Simulation summary

orthorhombic Mo(O<sub>2</sub>)F<sub>5</sub> (space group Immm) by r²SCAN+rVV10 -> molybdenum site moment 0.50 μB, oxygen site moment 0.57 μB
tetragonal Au<sub>2</sub>MnSn (space group P4/mmm) by DFT (r2SCAN) -> net magnetic moment μ 1.09 μ_B/atom